r²SCAN gives Cu1 La3 Se7 Sn1 in P6_3, hexagonal ((0001) biaxial strain, ε = +2.4%) an ε_zz (z normal to the (0001) plane) of -2.494 %.

HSE predicts that Cs3TlF4 in R3m (-2% biaxial strain in the (0001) plane) has an ε_zz (z normal to the (0001) plane) of 2.106 %.

r²SCAN gives As1 Ga3 In1 Sb3 in R3m, rhombohedral ((0001) biaxial strain, ε = -3%) an ε_zz (z normal to the (0001) plane) of 1.485 %.

HSE06+D3 predicts that InSiS3 in P-31m (+0.5% biaxial strain in the (0001) plane) has an ε_zz (z normal to the (0001) plane) of -0.066 %.

r²SCAN predicts that 2H-SiGe ((0001) biaxial strain, ε = +1.2%) has an ε_zz (z normal to the (0001) plane) of -0.281 %.

r²SCAN+rVV10 predicts that tin telluride in R-3m, rhombohedral ((0001) biaxial strain, ε = +0.75%) has an ε_zz (z normal to the (0001) plane) of -0.891 %.

r²SCAN predicts that MAX-phase V2GaC ((0001) biaxial strain, ε = -1.5%) has an ε_zz (z normal to the (0001) plane) of 1.155 %.

HSE gives As3 Ga4 In1 P2 in R3m, rhombohedral ((0001) biaxial strain, ε = -2.4%) an ε_zz (z normal to the (0001) plane) of 1.137 %.